* YSc2Al [P4mm]: PBEsol compression modulus 60 GPa